First-principles data

## Mg2Rh6N (space group Fm-3m, cubic)
r2SCAN meta-GGA results
minimum Rh–N interatomic distance: 2.02 Å
minimum Mg–Rh interatomic distance: 2.78 Å

## orthorhombic-I ZrO2 (space group Pbca)
r2SCAN meta-GGA results
elastic stiffness constant C11: 373 GPa
elastic stiffness constant C12: 131 GPa
elastic stiffness constant C13: 133 GPa
elastic stiffness constant C22: 367 GPa
elastic stiffness constant C23: 168 GPa
elastic stiffness constant C33: 432 GPa

## La3Pt4Ga2 (space group C2/m, monoclinic)
r2SCAN meta-GGA results
L* (CIELAB colour): 72
a* value: 5
CIELAB b* (+ yellow, − blue): 2
CIELAB chroma C*: 6

## Li2PbCl4 (space group I-42d)
r2SCAN shifted to the HSE06 gap results
refractive index in the long-wavelength limit: 1.87
optical dielectric constant: 3.49
refractive index n (λ = 589 nm): 1.92
double refraction at long wavelengths: 0.044
birefringence at 589 nm: 0.049
Abbe no.: 26

## Sr6Au5Bi (space group Cmmm, orthorhombic)
r2SCAN meta-GGA results
cell volume per atom: 29.0 Å³ per atom

## Ce2Te4O11 (space group C2/c)
r2SCAN+U results
site-projected magnetic moment of Ce: 0.94 μ_B

## K2BaI4 (space group C2/m, monoclinic)
r2SCAN+rVV10 results
Ba quadrupolar coupling magnitude: 31.9 MHz
highest zero-field quadrupole resonance frequency of the Ba nuclei: 16.8 MHz

## RbMgTiF6 (space group Imma, orthorhombic)
r2SCAN+U results
ΔE_hull: 13 meV atom⁻¹
volumetric mass density: 3.26 g/cm³

## Ca2MnPtO6 (space group C2/m, monoclinic)
r2SCAN+U shifted to the HSE06 gap results
refractive index in the long-wavelength limit: 2.80
optical dielectric constant: 7.83
refractive index n (λ = 589 nm): 3.65
double refraction at long wavelengths: 0.128
birefringence at 589 nm: 0.568
photon energy at which the direct absorption coefficient reaches 1 μm⁻¹: 1.85 eV

## NiSc3I3 (space group P2_1/m, monoclinic)
r2SCAN+rVV10 results
unscreened plasma frequency: 0.63 eV
rms Fermi velocity ⟨v_F²⟩^(1/2): 1.26 ×10⁵ m/s
figure of merit ρ0λ: 177 ×10⁻¹⁶ Ω m²
smallest principal plasma frequency: 0.37 eV
largest principal plasma frequency: 0.88 eV
electrical resistivity times electron mean free path (ρ·λ) for transport along the best axis: 106 ×10⁻¹⁶ Ω m²

## TlPaOS2 (space group P4/mmm, tetragonal)
r2SCAN shifted to the HSE06 gap+SOC results
refractive index in the long-wavelength limit: 2.67
optical dielectric constant: 7.14
refractive index n (λ = 589 nm): 3.17
double refraction at long wavelengths: 0.327
birefringence at 589 nm: 0.740
photon energy at which the direct absorption coefficient reaches 1 μm⁻¹: 2.06 eV

## Gd2VO4(PO4) (space group I-4m2, tetragonal)
r2SCAN meta-GGA results
Curie point temperature: 3.3 K
magnetic transition temperature from mean-field theory (MFT): 5.2 K
Curie–Weiss temperature: -5.0 K
energy width of the spin-wave spectrum: 0.43 meV